First-principles data

ωB97X-D3(BJ) gives the formation of OsO₃(NH₂)(OH) from OsO₄ and NH₃ via gas-phase addition a Hirshfeld charge on the Os in the product of 0.89 e.